Calculated properties

formula & system & theory & remark & molecular adsorption energy (negative if bound) [eV] \\
\hline
clean Cu(111) surface & tricarbonyl(trimethylenemethane)ruthenium adsorbed on a full inhibitor layer of butanoic acid (bound by nPrCOOH → C4H7O2* + ½ H2; 6.1 per nm²), 1.48 nm² cell & rev-vdW-DF2//r²SCAN+rVV10 & not checked against measurements & -0.33 \\
amorphous SiO2 surface bearing 4.1 OH groups per nm² & MoCl5 adsorbed on a full inhibitor layer of (dimethylamino)dimethyl(3,3,3-trifluoropropyl)silane (bound by SiMe2(C2H4CF3)(NMe2) + H* → SiC5H10F3* + C2H7N; 2.1 per nm²), 1.45 nm² cell & r²SCAN+rVV10 & not checked against measurements; one patch of a glass that a learned potential made; the slab has a lower form & -0.63 \\
(0001) face of beta-Si3N4 carrying 6.0 silicon-hydrogen bonds and 6.0 NH groups per square nanometre & tricarbonyl(trimethylenemethane)ruthenium adsorbed, 1.50 nm² cell & r²SCAN+rVV10 & not checked against measurements & -0.53 \\
clean TiN(100) surface & Mo(CO)6 adsorbed on a full inhibitor layer of pivalic acid (bound by tBuCOOH → C5H9O2* + ½ H2; 3.9 per nm²), less one molecule per cell,, 1.78 nm² cell & r²SCAN+rVV10 & not checked against measurements; its electronic state is in doubt & -0.42 \\